Computed values

With transition-state theory on r2SCAN+rVV10, we obtain for the reaction [C5H7O2]* + Hf(OtBu)4 → OtBu* + [C5H7O2]Hf(OtBu)3* (Hf(OtBu)4 = tetrakis(tert-butoxo)hafnium) at a full inhibitor layer of acetylacetone (enol) (bound by Hacac + OH* → C5H7O2* + H2O; 3.3 per nm²), less one molecule per cell, on amorphous HfO2 with 6.7 OH per nm² (1.19 nm² cell, gas at 10 Pa) (remark: not checked against measurements; an unconfirmed saddle; crowded by its periodic images; one patch of a glass that a learned potential made; with estimated vibrations) a log10 of the prefactor of the reaction from the adsorbed state in s⁻¹ (250 °C) of 8.8 and a log10 of the rate constant of the reaction from the adsorbed state in s⁻¹ (250 °C) of -8.6.
With r2SCAN on r2SCAN+rVV10 geometries, we obtain for a C atom (bonded to 3 C) of intact adsorbed Pt(MeCp)Me3 on clean (100) surface of TiN (adsorbed at an areal density of 0.86/nm²) (remark: partly dissociated, with a bond stretched by over 18%) a Bader charge of C (ground state) of 0.00 e, a Bader charge of C (with the core hole, counting its charge) of -1.23 e and an adsorbate's gain of Bader electrons with the core hole (which overstates the charge transfer) of 0.66.
Calculations on an O atom (bonded to 2 Ga and 1 Zn; 3.76 Å from the defect) at interstitial H (charge -1; as H on metal; nearest metals In at 1.7 Å, Zn at 3.2 Å, Ga at 3.4 Å, Ga at 3.7 Å and Zn at 3.8 Å) in low-density amorphous structure of InGaZnO₄ at 4.75 grams per cubic centimetre with LAK on r2SCAN geometries (remark: such values missed their lab check; a learned potential made the glass; usually not the lowest form at this charge) yield a quadrupole coupling C_Q of ¹⁷O of -4.26 MHz.
Calculations on a nearest-neighbor Al_Ga–Nᵢ pair in wurtzite gallium mononitride (charge 0, spin 1/2, about C1 symmetry, nucleus: Ga with 4 N at 1.89 to 1.94 Å, 2.78 Å from the atom with the most spin) with PBEsol on HSE06 geometries yield a quadrupole coupling eQVzz/h of ⁶⁹Ga of 14.3 MHz and a net spin on the atom (in its Voronoi cell) of 0.019 electrons.
Calculations on planar-constrained hexagonal h-GaN with 4.17% of the cations replaced by Mg and 4.17% by Hf (fully relaxed Ga₄₄Mg₂Hf₂N₄₈ supercell, one special quasi-random structure) with r2SCAN+rVV10 yield an effective coordination number of N of 3.6 and a mean bond length of N of 1.955 Å.
Calculations on the Si adatom on Si-terminated fluorite CoSi2(311) (ideal cut, lowest-energy termination) with r2SCAN + transition-state theory with r2SCAN vibrations (remark: this method missed its lab check on pure metals' adatoms; the vibrations may not be converged with the k-points; this ideal face wouldn't be stable in equilibrium) yield a log10 of the defect's own diffusion coefficient in cm²/s at 300 °C (across [0-11]) of -9.2.
With DD-PBE0 on HSE06 geometries, we obtain for B on Si's site next to a vacancy of Si in diamond cubic Si (Fd-3m) (charge 0, spin 1/2, about Cs symmetry, nucleus: Si with 3 Si at 2.34 Å, with the most spin) a net spin on the atom (in its Voronoi cell) of 0.482 electrons.
Calculations on the splitting of a free Ti(O)H₂ molecule into neutral Ti(O)H and H fragments with PBE0-D3(BJ)//ωB97X-D3(BJ) (remark: not checked against measurements) yield a bond dissociation energy at 0 K of 2.51 eV.
Calculations on the reaction Ti-O + H2O → Ti-OH + H-O of one molecule with one Ti-O bond in TiSi₂O₆ glass (for cleavage of one typical Ti–O bond of length 1.8 Å, Ti center bound to 5 O, departing O bound to 1 Si and 1 Ti, Ti–O–Si angle 123°) with r2SCAN+rVV10 (remark: a learned potential made the glass; rough, as the saddle's unstable mode wasn't resolved; the attacked bond doesn't fully break; a higher saddle may lie on the way) yield a zero-point correction to the transition-state energy (relative to the free gas and the empty glass) of 0.05 eV.
Calculations on the reaction H2O* + Cl* → HCl* + OH* on Cu(111) with RPBE//rev-vdW-DF2 yield an activation barrier from the separately adsorbed reactants of 1.11 eV.
Calculations on Ta(CH3)2(NH2)Cl2 adsorbed on N-terminated ε-TaN(10-11) with RPBE//rev-vdW-DF2 (remark: the same calculation in rev-vdW-DF2 missed its lab check; some starts fell apart, so it may be short-lived) yield a formation energy (against Ta(s), CH4(g), HCl(g), NH3(g) and H2(g)) of -2.31 eV.
Calculations on one CH4 molecule in SiO₂ glass (most favorable site in one cell, center to nearest glass atom 3.51 Å before insertion, shortest contact after insertion 2.87 Å for H–O) with PBE0-D3(BJ) on r2SCAN+rVV10 geometries (remark: not checked against measurements; a learned potential made the glass) yield a solution energy (from the free gas, negative if bound) of -0.40 eV.
With scalar-relativistic MP2, we obtain for the krypton–zirconium neutral-atom pair in isolation (lowest state found, head-on (180° c.m. scattering), c.m. energies) (remark: not checked against measurements) a distance of closest approach (at 1000 eV) of 0.634 Å and a distance of closest approach (at 3000 eV) of 0.4546 Å.
With rev-vdW-DF2, we obtain for surface decomposition of SiH₂N(CH₃)₂* to SiHN(CH₃)₂* + H* on the Si termination of TiSi₂(111) in the C54 phase (remark: this method missed its lab check) an activation barrier from the adsorbed reactant of 0.70 eV.
With rev-vdW-DF2//PBE0-D3(BJ), we obtain for the gas-phase reaction Al(dmap)I2 → Al(CH3N(CH2)CH2CH(CH3)O)I + HI (dmap: 1-dimethylamino-2-propoxide) (remark: the same calculation in ωB97M-V missed its lab check on main-group barriers; the saddle lies below the separated products; a bond opens before this saddle, over an unknown barrier) an activation enthalpy at 298 K (one step) of 241.2 kJ/mol.
Calculations on an O atom (bonded to 1 In and 2 Ga at 1.87 to 2.15 Å) in amorphous In-Ga-Zn-O (In:Ga:Zn = 2:1:1) (melt-quench model no. 7, without defects) with LAK on r2SCAN geometries (remark: such values missed their lab check; a learned potential made the glass) yield a quadrupole coupling C_Q of ¹⁷O of 5.76 MHz.
With r2SCAN+rVV10, we obtain for the etch step (*N)3SiF + HF(g) → (*N)2SiF2 + *NH (HF breaking the Si-N back bond) on non-crystalline Si₃N₄ with surface concentrations [NH₂] = 4.3 nm⁻² and [NH] = 4.3 nm⁻² (1.16 nm² slab cell, reaction at the Si with starting bonds of 1.60 Å to F and 1.73, 1.76 and 1.78 Å to N, of which the 1.78 Å one is cleaved) (remark: one patch of a glass that a learned potential made; one site of one small amorphous model; the surface is metastable, as it has a lower form) a highest occupied level of the slab (before the step, relative to vacuum) of -4.91 eV, a lowest unoccupied level of the slab (before the step, relative to vacuum) of -1.03 eV, a change in the cell's outward dipole (at the transition state, from the surface before the step) of -0.21 e Å and a Hirshfeld charge of the reacting N atom (at the transition state) of -0.29 e.
With LAK ΔSCF on r2SCAN geometries, we obtain for an In atom (with a share of the trapped electrons; neighbours O at 2.08, 2.09, 2.34 and 2.46 Å; nearest metal Ga at 2.62 Å; 2.65 Å from the defect) at interstitial H (charge -1; as a hydroxyl; nearest metals Zn at 2.4 Å, Zn at 2.5 Å, In at 2.6 Å, In at 2.6 Å and In at 2.7 Å) in amorphous In-Ga-Zn-O (In:Ga:Zn = 2:1:3) (remark: not checked against measurements; a learned potential made the glass; metals trap two of the electrons, and in HSE06 such forms are almost never as stable as charge +1; includes a lasting rearrangement of the glass; without the cell's charged background, about 0.2 eV higher per unit of positive charge) a core-level In 3d binding-energy shift (relative to its element's mean in the defect-free film) of -0.02 eV.
Calculations on BNB_ads on molybdenum (110) with rev-vdW-DF2 yield a net Bader charge on the adsorbate of -1.20 e, a work function change on adsorption (one adsorbate per 1.12 nm²) of 0.13 eV and a highest harmonic wavenumber of the adsorbate of 1384 cm-1.
With ωB97X-D3(BJ), we obtain for the reactant complex of the gas-phase ligand exchange Cu(iPr-amd) + Al(CH3)2Cl → CuCl + Al(iPr-amd)(CH3)2 (singlet; iPr-amd: N,N'-diisopropylacetamidinate) an entropy at 298 K and 1 bar relative to the separated reactants of -212.2 J/(mol K), a Cu-Al distance (additional bond between the two reactants) of 2.40 Å, a Cu-Al Mayer bond order (additional bond between the two reactants) of 0.24, a Cu-C distance (additional bond between the two reactants) of 1.99 Å, a Cu-C Mayer bond order (additional bond between the two reactants) of 0.67 and a Cu-H distance (additional bond between the two reactants) of 2.05 Å.
With harmonic transition-state theory on optB88-vdW//rev-vdW-DF2, we obtain for *W(C₂H₅)F₅ + *H → *WF₅ + *C₂H₆ on W(110) (remark: the same calculation in rev-vdW-DF2 missed its lab check on barriers; only an estimate, as no saddle converged; a reactant or product has no intact minimum) a log10 of the backward rate constant in s⁻¹ (300 °C, per site at unit coverages) of -0.2.
With LAK on r2SCAN geometries, we obtain for a Zn atom (bonded to 5 O; to 4 O without the defect; 2.14 Å from the defect) at interstitial H (charge -1; as a hydroxyl; nearest metals Zn at 2.2 Å, Zn at 2.4 Å, In at 2.6 Å, In at 2.6 Å and In at 2.7 Å) in In-Zn-O in the amorphous phase (In:Zn at. ratio 1:1) (remark: such values missed their lab check; a learned potential made the glass; metals trap two of the electrons, and in HSE06 such forms are almost never as stable as charge +1; includes a lasting rearrangement of the glass) a quadrupole coupling C_Q of ⁶⁷Zn of 15.4 MHz.
With r2SCAN on HSE06 geometries, we obtain for the point defect P_O in B1 magnesium monoxide (charge +2, spin 1/2, about C2 symmetry, nucleus: O with 6 Mg at 2.08 to 2.14 Å, 3.22 Å from the atom with the most spin, mean of 2 alike) (remark: this charge is never the stable one) a quadrupole coupling eQVzz/h of ¹⁷O of 0.63 MHz and a net spin on the atom (in its Voronoi cell) of 0.020 electrons.
Calculations on the reaction BOC(CH3)(CHC(CH3)(O))* → acac* + B* on Ru(0001) (acac: acetylacetonate) with harmonic transition-state theory on rev-vdW-DF2 (remark: this method missed its lab check on barriers) yield a log10 of the forward rate constant in s⁻¹ (200 °C) of 0.0, a log10 of the forward rate constant in s⁻¹ (300 °C) of 2.3, a log10 of the forward rate constant in s⁻¹ (400 °C) of 3.9 and a log10 of the backward rate constant in s⁻¹ (300 °C, per site at unit coverages) of 6.9.
With r2SCAN on r2SCAN+rVV10 geometries, we obtain for the reaction P-O + H2 → P-H + H-O of one molecule with one P-O bond in phosphosilicate glass with one P to eight Si (modelled as Si32P4O74) (at one 1.58 Å bond picked for a low product, with the attacked P bonded to 4 O, and the leaving O to 1 P and 1 Si at an angle of 147° to the bond) (remark: the same calculation in r2SCAN+rVV10 missed its lab check on reaction energies; the glass is a bond-switching model) a reaction energy (from the free gas and the empty glass, negative if favourable) of -0.06 eV.
Calculations on the fourth transition state in the aqueous cleavage of the Si-N bond of Si(NH2)F2-NHSiH3 (a cluster model of silicon nitride) by water (helped by H3PO4) (3 further explicit waters, etchant at 1 mol/L, associative path; at this point: H transfer) with ωB97M-V/SMD//B3LYP-D4 yield a Si-N Wiberg bond order (bond to the leaving group) of 0.47, an intrinsic atomic orbital charge on the central Si of 1.87 e and an intrinsic atomic orbital charge on the leaving N of -0.93 e.
Calculations on the Al vacancy on the Al/Li-terminated (111) surface of L1_2 Al₃Li (topmost atoms moved to the most favorable positions found, as-cut periodicity retained) with r²SCAN (remark: not checked against measurements; its lowest form is Al vacancy plus Li on Al's site plus Al on Li's site; a lower form of the defect may exist; this form of the face wouldn't be stable in equilibrium) yield a Vineyard attempt frequency (along [10-1]) of 12 THz and a magnitude of the saddle's imaginary frequency (along [10-1]) of 2.6 THz.
With harmonic transition-state theory on RPBE//rev-vdW-DF2, we obtain for the reaction SiI3OCH(CH2N(CH3)2)(CH3)* → dmap* + SiI3* on Si-terminated NiSi2(111) (dmap: 1-dimethylamino-2-propoxide) (remark: only an estimate, as no saddle converged) a log10 of the backward rate constant in s⁻¹ (300 °C, per site at unit coverages) of -0.1 and a log10 of the reaction probability per collision from the gas (300 °C) of -16.1.
With r²SCAN, we obtain for an In atom (neighbours O at 2.08, 2.19, 2.23, 2.27 and 2.34 Å; H at 1.84 Å; nearest metal In at 3.25 Å; 1.84 Å from the defect) at interstitial H (charge -1; as H on metal; nearest metals In at 1.8 Å, In at 2.1 Å, In at 2.8 Å, In at 2.8 Å and In at 2.8 Å) in amorphous In-Ga-Zn-O (In:Ga:Zn = 10:1:1) (remark: not checked against measurements; a learned potential made the glass; usually not the lowest form at this charge; without the cell's charged background, about 0.2 eV higher per unit of positive charge; with the core hole its sign may differ) an initial-state In 1s binding-energy shift (relative to its element's mean in the defect-free film) of 0.13 eV and an initial-state In 1s binding-energy shift (relative to the same atom without the defect) of 0.04 eV.
Calculations on the point defect Sn_C in C (carbon) (Fd3̄m) (neutral charge state) with r²SCAN yield a displacement of Sn from the lattice site of 0.00 Å.
Calculations on the gas-phase dissociative ionization e⁻ + Mo(C4H6)(CO) → Mo(CO)⁺ + 1,3-C4H6 + 2 e⁻ (ligand: butadiene) with ωB97M-V//ωB97X-D3(BJ) (remark: not checked against measurements; unsure, as CCSD(T) disagrees) yield a thermochemical threshold energy at 0 K of 8.96 eV.
With scalar-relativistic r2SCAN, we obtain for the gallium–krypton neutral-atom pair in isolation (most stable electronic state found, E = 0 for the dissociated atoms) (remark: not checked against measurements) an interaction energy (3.25 Å apart) of -0.004 eV.